First-principles data

| Crystal | System | Method | Remark | Result |
|---|---|---|---|---|
| amorphous indium gallium zinc oxide with an atomic ratio of In:Ga:Zn = 1:3:6 | O atom (bonded to 1 Ga and 3 Zn at 1.90 to 2.02 Å), pristine, quenched model 4 | LAK on r²SCAN geometries | such values missed their lab check; a learned potential made the glass | ¹⁷O quadrupole coupling C_Q (eQV_zz/h) -2.38 MHz |
| monoclinic hafnium oxide | pair made of an oxygen monovacancy and a substitutional silicon impurity at the hafnium site, defect charge +2, O sites with CN = 3 (host O–Hf 2.04–2.14 Å) and CN = 4 (host O–Hf 2.14–2.25 Å) | r²SCAN | such values missed their lab check | O 1s XPS binding energy shift from the pristine host (initial-state approximation, one atom 0.4 Å away from the defect center) 1.09 eV; O 1s XPS binding energy shift from the pristine host (initial-state approximation, one atom 2.3 Å away from the defect center) 0.78 eV; O 1s XPS binding energy shift from the pristine host (initial-state approximation, one atom 2.5 Å away from the defect center) 0.96 eV; O 1s XPS binding energy shift from the pristine host (initial-state approximation, one atom 2.6 Å away from the defect center) -0.28 eV; O 1s XPS binding energy shift from the pristine host (initial-state approximation, one atom 2.7 Å away from the defect center) 0.68 eV; O 1s XPS binding energy shift from the pristine host (initial-state approximation, one atom 2.9 Å away from the defect center) -0.13 eV |